intermediate in the gas-phase ligand-exchange reaction HfH2(CH3O)2 + BH3 → HfH3(CH3O) + BH2OCH3, singlet, with both the reactant and the product bonds / ωB97X-D3(BJ) / interatomic distance R(Hf-O) for the bond cleaved during the reaction 2.18 Å / Hf–O Mayer BO (bond cleaved in the reaction) 0.46 / interatomic distance R(B-H) for the bond cleaved during the reaction 1.27 Å / B–H Mayer BO (bond cleaved in the reaction) 0.73 / distance between the Hf and H atoms that become bonded in the reaction 2.18 Å / Hf-H MBO (bond formed on reaction) 0.25
third transition state in the aqueous cleavage of the Hf-O bond of Hf(OH)3-OZr(OH)3 (a cluster model of doped or mixed HfO2) by H3PO4, 3 further explicit waters, etchant at 1 mol/L, a path on which the metal first binds the new group; at this point: Hf-O breaks / B3LYP-D4/C-PCM / Hf–O_LG distance (LG: leaving group) 2.741 Å / abs(ν_imag) 164 cm⁻¹
HfO2 model cluster HfF3-OHf(OH)3 at the first transition state of its hafnium–oxygen bond cleavage by HF in aqueous medium, 3 further explicit waters, etchant at 1 mol/L, a path on which the metal first binds the new group; at this point: Hf-F forms and H transfer / B3LYP-D4/C-PCM / Hf–O_LG distance (LG: leaving group) 2.156 Å / abs(ν_imag) 105 cm⁻¹ / d(Hf–F) of the forming bond 3.289 Å / angle of the bond being formed to the leaving-group bond 89 deg